Within HSE06 ΔSCF on r²SCAN+rVV10 geometries, a surface O atom (bonded to Si, and to Sb of the adsorbate; 0.4 Å below the adsorbate-free surface's top heavy atom) beside the adsorbed product of the step O-Sb(NMe2)2* + H2S → O-Sb(NMe2)(SH)* + HNMe2 (earlier: Sb(NMe2)3 binds at O-H and loses NMe2 as HNMe2) on hydroxylated α-cristobalite SiO2(101) (single silanols, 4.9 OH/nm²) (surface coverage 0.61 nm⁻²) (remark: its lab check passed, but had no case like this; the product may have lower forms; less sure, as electrons probably drifted into a level that the hole pulls down) is found to have a core-level O 1s binding energy (from the vacuum level of the adsorbate-free surface, calibrated to one measured line) of 536.80 eV and a core-level O 1s binding-energy shift (relative to the substrate's own line) of -1.15 eV.
A surface O atom (bonded to 2 Hf; accepting an H bond from N; 0.8 Å below the adsorbate-free surface's top heavy atom) beside reacted HfCp(NMe2)3 (turned into C11H24HfN3 (with H from the slab, on Hf and O)) on hydroxylated monoclinic HfO2(001), with 7.6 bridging OH per nm² (coverage 0.95 per nm²) was studied in PBEsol ΔSCF on r²SCAN+rVV10 geometries (remark: its lab check passed, but had no case like this; other products may be lower), where its core-level O 1s binding energy (from the vacuum level of the adsorbate-free surface, calibrated to one measured line) equals 534.58 eV and its core-level O 1s binding-energy shift (relative to the substrate's own line) equals -0.82 eV.
An O atom (bonded to C and Hf; O-C 1.41 Å, O-Hf 1.99 Å; one of 2 alike) of intact adsorbed Hf(OiPr)4 on amorphous Al2O3 surface at a coverage of 7.2 OH per nm² (surface coverage 0.45 nm⁻²) was studied in HSE06 ΔSCF on r²SCAN+rVV10 geometries (remark: its lab check passed, but had no case like this; one small patch, and a learned potential made the glass; the surface is metastable, as it has a lower form), where its core-level O 1s binding energy (from the vacuum level of the adsorbate-free surface, calibrated to one measured line) equals 535.24 eV and its core-level O 1s binding-energy shift (relative to the substrate's own line) equals -0.75 eV.
Within PBEsol ΔSCF on r²SCAN+rVV10 geometries, a surface O atom (bonded to H and Zr, and to Ga of the adsorbate; 0.9 Å above the adsorbate-free surface's top heavy atom) beside intact adsorbed GaEt3 on hydroxylated (-111) face of monoclinic-phase ZrO2 bearing 4.5 bridging OH groups per square nanometer (surface coverage 0.75 nm⁻²) (remark: its lab check passed, but had no case like this; a bond of the surface opens) is found to have a core-level O 1s binding energy (from the vacuum level of the adsorbate-free surface, calibrated to one measured line) of 536.03 eV and a core-level O 1s binding-energy shift (relative to the substrate's own line) of 1.20 eV.